Computed values

Crystal & Symmetry & Case & Method & Remark & Result \\
\hline
Ir(acac)(CO)$_2$* → Ir(acac)(CO)* + CO* on Ir(211) (H precoverage 5.5 nm⁻²) & - & 1.82 nm² cell, acac: acetylacetonate & RPBE//rev-vdW-DF2 & the top lies below the separated reactants or products & energy of the transition state relative to the gas-phase reactant -0.41 eV; energy of the transition state less that on the clean surface, both relative to the gas 1.58 eV \\
BiSbTe$_3$ & No. 10 & C$_{i}$ defect, chemically ordered alloy & DD-RSH-CAM & - & distance from the C atom to its nearest neighbour, Te (charge -2) 2.11 Å \\
amorphous In-Ga-Zn oxide (In:Ga:Zn = 2:3:1) & - & O atom (bonded to 1 In and 3 Ga; 3.02 Å from the defect) at an O vacancy with one H 6.0 Å away (charge -1; as H on metal; the missing O was bonded to 1 In and 2 Ga; the metals nearest to the vacant site are In at 2.0 Å, Zn at 2.3 Å, Ga at 2.5 Å, Ga at 3.0 Å and In at 3.1 Å) & r²SCAN & such values missed their lab check; a learned potential made the glass; it may ionize in a larger cell; metals trap two of the electrons, and in HSE06 such forms are almost never as stable as charge +1 & quadrupole coupling C_Q of ¹⁷O -2.88 MHz; field-gradient asymmetry η 0.50 \\
Sn at the Σ9 (221)[1-10] symmetric tilt grain boundary in fcc Rh & - & substituting on the most compressed Rh site, one solute atom per 0.87 nm² & r²SCAN & this method missed its lab check & segregation energy from a substitutional site in bulk Rh (negative if bound) 0.11 eV \\
(101)-oriented alpha-cristobalite SiO$_2$ with 4.9 Q3 Si-OH surface sites per nm² & - & band of the rock of CH3 bonded to C (the highest in wavenumber of 3 such; one mode per cell) at the reacting site after the step O-HfCl3* + iPrOH → O-HfCl2(OiPr)* + HCl (earlier: HfCl4 binds at O-H and loses Cl as HCl), cell covering 1.6 square nanometres & PBEsol & such values missed their lab check in r2SCAN+rVV10; another conformer than in r2SCAN+rVV10; the product may have lower forms & harmonic wavenumber 1133 cm-1 \\
gaseous MoCl(OEt) & - & name: chloro(ethoxo)molybdenum & binary-encounter-Bethe (BEB) theory on G0W0 levels//ωB97X-D3(BJ) & not checked against measurements & total electron-impact ionization cross section at 50 eV 16.3 Å²; total electron-impact ionization cross section at 70 eV 17.1 Å²; total electron-impact ionization cross section at 100 eV 16.6 Å²; total electron-impact ionization cross section at 200 eV 13.2 Å²; total electron-impact ionization cross section at 500 eV 7.75 Å²; total electron-impact ionization cross section at 1000 eV 4.70 Å² \\
amorphous In-Ga-Zn-O (In:Ga:Zn = 3:1:1) & - & In atom (neighbours O at 2.11, 2.14, 2.15, 2.17 and 2.21 Å; nearest metal In at 3.14 Å; 5.03 Å from the defect) at an O vacancy holding one H (charge 0; as H on metal; the missing O was bonded to 1 In and 3 Zn; nearest metals Zn at 2.0 Å, Zn at 2.0 Å, In at 2.2 Å, Zn at 2.8 Å and In at 3.0 Å) & r²SCAN & not checked against measurements; a learned potential made the glass; it may ionize in a larger cell; this method's Ga and In couplings were 30 to 70% too small in two measured radicals; the isotropic part lacks core polarization; this form is never the stable one in HSE06 & isotropic ¹¹⁵In hyperfine coupling 136 MHz; principal ¹¹⁵In hyperfine value (smallest in size) 132 MHz; principal ¹¹⁵In hyperfine value (middle in size) 133 MHz; principal ¹¹⁵In hyperfine value (largest in size) 142 MHz \\
GaP (space group F-43m) doped with Ge to 1.5×10²¹ cm⁻³ (6.25% substitution of P) & - & without spin-orbit coupling, periodic arrangement of neutral dopant atoms, undoped bulk r2SCAN cell dimensions & r²SCAN & not checked against measurements & energy of the conduction valley at L relative to the band edge (undoped host) 0.186 eV; change on doping in the energy of the conduction valley at L relative to the band edge 0.008 eV; energy of the conduction valley at Γ relative to the band edge (undoped host) 0.485 eV; change on doping in the energy of the conduction valley at Γ relative to the band edge 0.077 eV \\
oxygen interstitial (O_i) in amorphous In-Ga oxide with In:Ga = 3:1 & - & E$_F$ = E$_{CBM}$, μ = ½E(O$_2$) & HSE06 (relaxed in HSE06) & a learned potential made the glass; not checked against measurements, and a related check on crystals missed & standard deviation over sites of the formation energy (charge 0) 0.16 eV \\
zinc-blende gallium phosphide & - & Te$_{P}$-Si$_{Ga}$ complex, charge +1, spin 1/2, about C3v symmetry, nucleus: Ga with 4 P at 2.36 to 2.37 Å, 7.74 Å from the atom with the most spin, mean of 6 alike & HSE06 & this charge is never the stable one; rough, as it's sensitive to the k-mesh; the isotropic part lacks core polarization & principal ⁶⁹Ga hyperfine value (smallest in size) 13.2 MHz; principal ⁶⁹Ga hyperfine value (middle in size) 13.4 MHz; principal ⁶⁹Ga hyperfine value (largest in size) 14.8 MHz \\
Ga$_7$AlAs$_8$ & No. 216 & Ge$_{As}$ defect, ordered-alloy host, Wyckoff position 16e, coordinated by 4 Ga atoms (mean bond length 2.46 Å) & HSE06 & spin-orbit coupling matters here, and is left out; may be too deep; not checked against measurements & transition level above valence band (0/-1) 0.18 eV; transition level below conduction band (0/-1) 1.31 eV \\
monoclinic zirconia & - & Nb$_{Zr}$-Ca$_{Zr}$ complex, charge-state-specific ground-state geometry & HSE06 & not checked against measurements & lowest principal value of the elastic dipole (positive if it expands the crystal) (charge -1, Fermi level at the valence band top) 1.6 eV; middle principal value of the elastic dipole (positive if it expands the crystal) (charge -1, Fermi level at the valence band top) 2.4 eV; highest principal value of the elastic dipole (positive if it expands the crystal) (charge -1, Fermi level at the valence band top) 8.7 eV \\
protonolysis reaction ReF$_6$(g) + HI(g) → ReF$_5$I(g) + HF(g) & - & - & PW6B95-D3(BJ)//ωB97X-D3(BJ) & the same calculation in ωB97M-V missed its lab check on transition metals' reaction enthalpies; strong spin-orbit coupling is left out & reaction enthalpy at 298 K 2.2 kJ/mol \\
an O vacancy holding one H in amorphous In-Sn-Zn oxide (In:Sn:Zn = 3:1:2) & - & - & DD-PBE0 & a learned potential made the glass; not checked against measurements; only 6 of 12 sites gave a value; in r2SCAN it would probably ionise first at some sites & standard deviation over sites of the lowest single-hop barrier (charge +1, H moves among the metals) 0.59 eV \\
gas-phase dissociative electron attachment e⁻ + BH(tBu)2 → BH(tBu) + tBu⁻ & - & - & ωB97M-V//ωB97X-D3(BJ) & not checked against measurements & thermochemical threshold energy at 0 K 4.17 eV \\
decomposition of surface-bound SiH$_2$Cl$_2$ to surface-bound SiH$_2$Cl and Cl on Si-terminated NbSi$_2$(10$\bar{1}$2) bearing an Cl precoverage of 9.1 per nm² & - & 1.53 nm² of surface per periodic cell & RPBE//rev-vdW-DF2 & the layer has a lower arrangement that the search missed; the surface itself rearranges; counts from the reactant's rearranged layer; the top may be too high, as its layer is in a higher form than the reactant's; the search may have missed a lower arrangement of the layer; may include a further rebuilding of the surface; only an estimate, as no saddle converged; it binds differently on the clean surface & energy of the transition state less that on the clean surface, both relative to the gas 2.96 eV \\
amorphous In-Ga oxide (In:Ga = 1:5) & - & mean spectrum of 8 random O atoms, defect-free, quenched sample 3, 1 eV broadening, energy scale calibrated to ZnO's measured peak & LAK with a full core hole on r²SCAN geometries & such values missed their lab check; a learned potential made the glass & onset of the O K-edge absorption (where the cross-section reaches 0.25 Mb) 532.54 eV; centroid of the O K-edge absorption (over 528 to 548 eV) 538.72 eV; peak energy of the O K-edge absorption (1st of 2 peaks) 534.5 eV; peak energy of the O K-edge absorption (2nd of 2 peaks) 539.4 eV \\
hydroxylated monoclinic HfO2(001), with 7.6 bridging OH per nm² & - & S atom (bonded to H and C, and to Hf of the surface; accepting an H bond from O) of intact adsorbed EtSH, coverage 0.95 per nm² & HSE06 ΔSCF on r²SCAN+rVV10 geometries & its lab check passed, but had no case like this & core-level S 2p3/2 binding energy (from the vacuum level of the adsorbate-free surface, calibrated to one measured line) 169.06 eV \\
carbon & No. 227 & F$_{C}$ defect, in the q = +1 charge state & r²SCAN + T-matrix & not checked against measurements & lowest resonant phonon-scattering frequency (sharp or broad, from the scattering phase shifts) 9.0 THz \\
(2×2)-O/Ru(0001) (0.25 ML, hcp hollow) & - & I atom (bonded to Si) of intact adsorbed SiI4, at a coverage of 0.99/nm² & r²SCAN ΔSCF on r²SCAN+rVV10 geometries & not checked against measurements; at best metastable, as a reacted form is lower & initial-state part of the I 3d5/2 shift (relative to I bonded to Si in gaseous SiI4, after adding the adsorbate-free surface's work function) 0.28 eV \\
reaction Cu(hfac)(cod)* → Cu(cyclo[CCH2CH2CHCHCH2CH2CH])(hfac)* + H* on Al/Cu-terminated θ-CuAl2(101) & - & cod: 1,5-cyclooctadiene, hfac: hexafluoroacetylacetonate & r²SCAN+rVV10//rev-vdW-DF2 & this method puts whole depositions too far uphill & reaction energy (each species adsorbed separately) 0.06 eV \\
Ga-Zn-O in the amorphous phase (Ga:Zn at. ratio 1:2) & - & Zn atom (bonded to 4 O; 3.88 Å from the defect) at an O vacancy with one H 4.0 Å away (charge -1; as H on metal; the missing O was bonded to 1 Ga and 2 Zn; the metals nearest to the vacant site are Zn at 1.4 Å, Zn at 1.7 Å, Ga at 2.1 Å, Ga at 3.1 Å and Zn at 3.2 Å) & r²SCAN & not checked against measurements; a learned potential made the glass; metals trap two of the electrons, and in HSE06 such forms are almost never as stable as charge +1; without the cell's charged background, about 0.2 eV higher per unit of positive charge; with the core hole its sign may differ & initial-state Zn 1s binding-energy shift (relative to its element's mean in the defect-free film) 0.56 eV; initial-state Zn 1s binding-energy shift (relative to the same atom without the defect) 0.09 eV \\
amorphous In-Ga-Zn-O (In:Ga:Zn = 2:1:3) & - & O atom (bonded to 2 Ga and 1 Zn; 3.76 Å from the defect) at an O vacancy (charge 0; the missing O was bonded to 2 In and 2 Zn; nearest metals In at 1.6 Å, Zn at 1.8 Å, In at 2.3 Å, Zn at 2.5 Å and Zn at 3.4 Å) & r²SCAN & such values missed their lab check; a learned potential made the glass & quadrupole coupling C_Q of ¹⁷O -3.94 MHz; field-gradient asymmetry η 0.56 \\
SiH$_4$* + Cl* → SiH$_3$* + HCl* on the Si-terminated HfSi(210) surface (b < c < a) & - & - & optB88-vdW//rev-vdW-DF2 & the same calculation in rev-vdW-DF2 missed its lab check; the path's real top is probably higher; only an estimate, as no saddle converged; a reactant or product has no intact minimum & activation barrier from the separately adsorbed reactants 2.04 eV \\
vapor-phase conversion of Sn(CH$_3$)$_3$Cl and Al(CH$_3$)$_3$ into Sn(CH$_3$)$_4$ and Al(CH$_3$)$_2$Cl by exchange of ligands & - & - & PW6B95-D3(BJ)//ωB97X-D3(BJ) & not checked against measurements & reaction enthalpy at 298 K -41.9 kJ/mol \\
silicon dangling bond back-bonded to one oxygen and two germanium atoms near the interface of HfO$_2$/SiO$_2$ on Si$_{0.75}$Ge$_{0.25}$(001) biaxially strained to match silicon & - & 0.4 Å into the Si0.75Ge0.25 from interface 4, the lower (001) face of Si0.75Ge0.25 against SiO2, total charge 0, reaction: Si-H + H2S → Si-SH + H2 & HSE06 & one path at one site in one model; the products have a lower arrangement; not checked against measurements & energy of the final state relative to the neutral passivated site alone and H2S in the gas 0.26 eV \\
h-boron nitride & No. 194 & V$_{N}$-Si$_{B}$ complex, at the measured lattice, charge -2, atom: N with 2 B at 1.42 Å and 1 Si at 1.96 Å, 2.0 Å from the defect & r²SCAN ΔSCF & such values missed their lab check & core-level N 1s binding-energy shift (relative to the perfect crystal) -3.10 eV; initial-state part of the N 1s shift (relative to the perfect crystal) -2.70 eV; final-state (screening) part of the N 1s shift (relative to the perfect crystal) -0.40 eV \\
β-Si$_3$N$_4$(0001) substrate with 6.0 OH sites/nm² and 6.0 NH sites/nm² & - & ordered monolayer of the silanetriol C6H3F5O3Si (O-H* + R-Si(OH)3 → O-Si(OH)2R* + H2O, R = pentafluorophenyl), 2-molecule cell, 4 molecules/nm² & r²SCAN+rVV10 on rev-vdW-DF2 geometries & not checked against measurements; the silanes aren't cross-linked; the uncoated surface has a lower, rebuilt form & reaction energy per molecule (from the uncoated surface and the gas, negative if favourable) -0.88 eV \\
CoF$_2$(a) → CoF(a) + F(a) on CoSi$_2$(110)-Co/Si & - & - & rev-vdW-DF2 & this method puts whole depositions too far uphill & reaction energy (each species adsorbed separately) -0.96 eV \\
tetragonal rutile tin dioxide & - & C$_{O}$ defect, defect charge -1, spin moment 1 μ$_B$, n$_{def}$ = 1×10²⁰ cm⁻³, scattering by free carriers excluded, direction-averaged & PBEsol (partly with r²SCAN force constants) + T-matrix and Boltzmann transport & the same calculation in r2SCAN missed its lab check on dopants that give free carriers; the defect's scattering is probably a little low; leaves out scattering by the defect's spin or reorientation & lattice thermal conductivity at 200 K 54.7 W/(m K); lattice thermal conductivity at 400 K 25.0 W/(m K); lattice thermal conductivity at 600 K 16.1 W/(m K) \\
bare Co(0001) & - & band of the Co-Mo stretch of Mo bonded to two Cl, four Co and O (mixed with the motion of the slab's own bonds; symmetric Co-O stretch of O bonded to two Co and Mo; one mode per cell) at the reacting site after the step MoO2Cl2 → MoOCl2* + O*, 0.8 nm² cell & PBEsol & such values missed their lab check in r2SCAN+rVV10; the product may have lower forms; less sure, as it couples to atoms that were held & harmonic wavenumber 318 cm-1 \\
CaF2 & Fm-3m & La on Ca's site next to interstitial H, charge 0, C4v symmetry, atom: the defect's H, with 1 La, 8 F and 3 Ca as neighbours & r²SCAN & - & single-atom (Einstein) wavenumber (stiffest axis, with all other atoms held) 1089 cm-1; single-atom (Einstein) wavenumber (middle axis, with all other atoms held) 951 cm-1; single-atom (Einstein) wavenumber (softest axis, with all other atoms held) 943 cm-1 \\